ZrSbH (P4/nmm, No. 129) / r2SCAN / modulus of rigidity (G) 65 GPa / Young's modulus (Y) 162 GPa
MoV8Sc7O32 (C2, No. 5) / r2SCAN / modulus of rigidity (G) 47 GPa / Young's modulus (Y) 127 GPa
YCoSn (Pnma) / r2SCAN / modulus of rigidity (G) 51 GPa / Young's modulus (Y) 125 GPa
ZrBe8Cd15O24 (P1, No. 1) / r2SCAN / modulus of rigidity (G) 41 GPa / Young's modulus (Y) 111 GPa
Zr9C4O2 (P-3c1, No. 165) / r2SCAN / modulus of rigidity (G) 79 GPa / Young's modulus (Y) 206 GPa
W4Er2Tl2LiO16 (P1, No. 1) / r2SCAN+U / modulus of rigidity (G) 52 GPa / Young's modulus (Y) 134 GPa
BaTl2O2 (R-3m, No. 166) / r2SCAN+rVV10 / modulus of rigidity (G) 15 GPa / Young's modulus (Y) 40 GPa
Al2MgCa4Si3O14 (P1, No. 1) / r2SCAN / modulus of rigidity (G) 46 GPa / Young's modulus (Y) 121 GPa